According to r2SCAN, Ca<sub>3</sub>Au<sub>6</sub>Zn<sub>5</sub> (Pmmn) has an average Bader volume per Ca atom of 13.6 Å^3, an average Bader volume per Au atom of 25.6 Å^3 and an average Bader volume per Zn atom of 15.3 Å^3.

At the r2SCAN level, MoIr (P4/mmm) shows an average Bader volume per Mo atom of 12.6 Å^3 and an average Bader volume per Ir atom of 16.9 Å^3.

At the r2SCAN level, Pt<sub>7</sub>SnSi<sub>2</sub> (I4/mmm) shows an average Bader volume per Pt atom of 18.5 Å^3, an average Bader volume per Sn atom of 13.9 Å^3 and an average Bader volume per Si atom of 7.3 Å^3.

According to r²SCAN+rVV10, La<sub>4</sub>SbTeS<sub>2</sub> (Imma) has an average Bader volume per La atom of 23.7 Å^3, an average Bader volume per Sb atom of 42.0 Å^3, an average Bader volume per Te atom of 41.0 Å^3 and an average Bader volume per S atom of 29.2 Å^3.

At the r²SCAN+rVV10 level, La5SbS4 (I4/mmm) shows an average Bader volume per La atom of 23.2 Å^3, an average Bader volume per Sb atom of 38.0 Å^3 and an average Bader volume per S atom of 29.7 Å^3.

At the r2SCAN level, Pd2Sn (Pnma) shows an average Bader volume per Pd atom of 17.2 Å^3 and an average Bader volume per Sn atom of 16.1 Å^3.

At the r²SCAN+rVV10 level, Cs<sub>3</sub>IBr (P2<sub>1</sub>/m) shows an average Bader volume per Cs atom of 56.6 Å^3, an average Bader volume per I atom of 64.0 Å^3 and an average Bader volume per Br atom of 51.0 Å^3.

According to r²SCAN+rVV10, HfS2 (P63/mmc) has an average Bader volume per Hf atom of 12.0 Å^3 and an average Bader volume per S atom of 30.3 Å^3.

At the r²SCAN+U level, Bi2CoTiO6 (R3) shows an average Bader volume per Bi atom of 17.8 Å^3, an average Bader volume per Co atom of 9.3 Å^3, an average Bader volume per Ti atom of 7.0 Å^3 and an average Bader volume per O atom of 12.5 Å^3.

According to r²SCAN+rVV10, ordered In<sub>0.75</sub>Ga<sub>0.25</sub>Te (I-42m) has an average Bader volume per In atom of 25.6 Å^3, an average Bader volume per Ga atom of 17.0 Å^3 and an average Bader volume per Te atom of 38.5 Å^3.

According to r²SCAN+rVV10, C<sub>18</sub>H<sub>15</sub>IO (P2<sub>1</sub>) has an average Bader volume per C atom of 10.5 Å^3, an average Bader volume per H atom of 6.6 Å^3, an average Bader volume per O atom of 12.8 Å^3 and an average Bader volume per I atom of 44.7 Å^3.

At the r2SCAN level, ordered YSe<sub>0.75</sub>S<sub>0.25</sub> (Cmmm) shows an average Bader volume per Y atom of 16.0 Å^3, an average Bader volume per Se atom of 31.6 Å^3 and an average Bader volume per S atom of 27.5 Å^3.

At the r²SCAN+U level, Rb<sub>2</sub>CoO<sub>4</sub> (Pnma) shows an average Bader volume per Rb atom of 24.9 Å^3, an average Bader volume per Co atom of 7.7 Å^3 and an average Bader volume per O atom of 17.3 Å^3.

According to r²SCAN+rVV10, Cs<sub>2</sub>Rb<sub>2</sub>ZnP<sub>2</sub> (R-3m) has an average Bader volume per Cs atom of 42.5 Å^3, an average Bader volume per Rb atom of 32.6 Å^3, an average Bader volume per Zn atom of 26.1 Å^3 and an average Bader volume per P atom of 46.4 Å^3.

According to r2SCAN, Sr<sub>2</sub>ScSnO<sub>6</sub> (Fm-3m) has an average Bader volume per Sr atom of 17.1 Å^3, an average Bader volume per Sc atom of 7.8 Å^3, an average Bader volume per Sn atom of 9.2 Å^3 and an average Bader volume per O atom of 14.2 Å^3.

At the r2SCAN level, Ti<sub>2</sub>Pd<sub>2</sub>In (P4<sub>2</sub>/mnm) shows an average Bader volume per Ti atom of 10.7 Å^3, an average Bader volume per Pd atom of 21.0 Å^3 and an average Bader volume per In atom of 21.3 Å^3.

At the r2SCAN level, LaAu<sub>4</sub>Al<sub>4</sub> (P4<sub>2</sub>/nmc) shows an average Bader volume per La atom of 23.2 Å^3, an average Bader volume per Au atom of 29.3 Å^3 and an average Bader volume per Al atom of 8.4 Å^3.

At the r2SCAN level, LaYInGa (F-43m) shows an average Bader volume per La atom of 24.8 Å^3, an average Bader volume per Y atom of 18.8 Å^3, an average Bader volume per In atom of 33.8 Å^3 and an average Bader volume per Ga atom of 30.2 Å^3.

According to r2SCAN, CaTiAs<sub>2</sub> (R-3m) has an average Bader volume per Ca atom of 13.5 Å^3, an average Bader volume per Ti atom of 10.7 Å^3 and an average Bader volume per As atom of 30.2 Å^3.

At the r²SCAN+rVV10 level, Cs2Y2ZrS6 (C2/m) shows an average Bader volume per Cs atom of 36.5 Å^3, an average Bader volume per Y atom of 14.4 Å^3, an average Bader volume per Zr atom of 12.6 Å^3 and an average Bader volume per S atom of 32.6 Å^3.

At the r2SCAN level, ordered W<sub>0.25</sub>Mo<sub>0.75</sub>B (Imm2) shows an average Bader volume per W atom of 12.9 Å^3, an average Bader volume per Mo atom of 12.5 Å^3 and an average Bader volume per B atom of 8.0 Å^3.

At the r2SCAN level, NaHg<sub>2</sub>O<sub>2</sub>Cl (P6<sub>2</sub>22) shows an average Bader volume per Na atom of 9.2 Å^3, an average Bader volume per Hg atom of 23.4 Å^3, an average Bader volume per O atom of 15.4 Å^3 and an average Bader volume per Cl atom of 32.0 Å^3.

According to r2SCAN, Ta<sub>3</sub>Mo<sub>2</sub>Mn (Cmmm) has an average Bader volume per Ta atom of 15.2 Å^3, an average Bader volume per Mo atom of 17.5 Å^3 and an average Bader volume per Mn atom of 14.5 Å^3.

At the r2SCAN level, PtZnSn (F-43m) shows an average Bader volume per Pt atom of 24.4 Å^3, an average Bader volume per Zn atom of 14.1 Å^3 and an average Bader volume per Sn atom of 20.1 Å^3.